Calculated properties

- clean Ta(110), band of the bend of CH bonded to two C and Ru (mixed with the C-C stretch of CH bonded to two C and Ru; the 4th highest in wavenumber of 6 such; 2 modes per cell) at the reacting site after the step RuCp2 → Ru(C5H5)* + C5H5*, in-plane cell area of 1.2 nm²: r²SCAN+rVV10 (remark: the product may have lower forms) band composition (share of the assigned motion) 54 %
- hydroxylated α-Al2O3(0001) with a bridging OH density of 15.3 nm⁻², band of the bend of CH bonded to two C and Ru (mixed with the C-C stretch of CH bonded to two C and Ru; the 3rd highest in wavenumber of 5 such; 2 modes per cell) at the reacting site after the step O-H* + RuCp2 → O-Ru(C5H5)* + CpH, in-plane cell area of 1.4 nm²: r²SCAN+rVV10 (remark: the product may have lower forms) band composition (share of the assigned motion) 54 %
- α-cristobalite SiO2(101) with 4.9 single silanols per nm², band of the bend of OH bonded to Si (mixed with the Si-O stretch of OH bonded to Si; motion of the slab's own bonds; the higher in wavenumber of 2 such; one mode per cell) at the reacting site after the step O-HfCl3* + H2O2 → O-HfCl2(OOH)* + HCl (earlier: HfCl4 binds at O-H and loses Cl as HCl), 1.6 nm² cell: r²SCAN+rVV10 (remark: the product may have lower forms) band composition (share of the assigned motion) 41 %
- bare monoclinic ZrO2(-111), band of the antisymmetric Zr-O stretch of O bonded to Hf and three Zr (mixed with the Zr-O stretch of O bonded to Hf and two Zr; one mode per cell) at the reacting site after the step HfCl3* → HfCl2* + Cl* (earlier: HfCl4 dissociates at its bond to Cl), 1.3 nm² cell: r²SCAN+rVV10 (remark: the product may have lower forms; less sure, as it couples to atoms that were held) band composition (share of the assigned motion) 51 %
- β-Si3N4(0001) with NH2 and NH coverages of 6.0 and 6.0 nm⁻², band of the skeletal bend at Ru bonded to six C and N (mixed with the skeletal bend at C bonded to O and Ru; skeletal bend at CH bonded to two C and Ru; one mode per cell) at the reacting site after the step Ru(chd)(CO)3 → Ru(chd)(CO)2* + CO (chd = 1,3-cyclohexadiene), in-plane cell area of 1.5 nm²: r²SCAN+rVV10 (remark: the product may have lower forms; less sure, as it couples to atoms that were held) band composition (share of the assigned motion) 30 %
- hydroxylated bixbyite In2O3(111) surface with 3.4 bridging OH/nm², band of the Si-O stretch of O bonded to two In and Si (one mode per cell) at the reacting site after the step O-H* + SiMe3(NMe2) → O-SiMe3* + HNMe2, in-plane cell area of 1.8 nm²: r²SCAN+rVV10 (remark: noisy force constants; the product may have lower forms) band composition (share of the assigned motion) 76 %
- Ir(111) with fcc-site O at one-quarter-monolayer coverage in a (2×2) arrangement, band of the skeletal bend at CH bonded to two C and Ru (mixed with the bend of CH bonded to two C and Ru; the 2nd highest in wavenumber of 3 such; one mode per cell) at the reacting site after the step Ru(EtCp)2 → C14H17Ru* + H* (Ru(EtCp)2 dissociates at a C-H bond of an ethyl's CH3), in-plane cell area of 1.0 nm²: r²SCAN+rVV10 (remark: the product may have lower forms) band composition (share of the assigned motion) 39 %